Computed values

formula & space group & case & theory & result \\
\hline
In5NP3As & Imm2 & -3% uniaxial strain along [100] & HISS+SOC & computed minimum direct energy gap 0.676 eV; E_strain 7.522 meV/atom; tension-positive uniaxial stress -3.527 GPa \\
FeIn & P4/mmm & - & DFT-PBEsol & DOS within ~0.2 eV of EF 1.249 states/eV per atom; average vF 3.113 10⁵ m/s; spin polarization P close to the Fermi level -68.52 %; largest atomic spin magnetic moment 2.145 Bohr magnetons \\
Si2 Zr1 & Cmcm & (001)-plane biaxial strain: -2% & DFT-PBEsol & lowest q = 0 optical phonon frequency ν_opt (minus sign if imaginary) 163.3 cm^-1 \\
Rh2 Y1 Zn3 & P6/mmm & - & SOGGA & V/N 16.1 Å^3/atom \\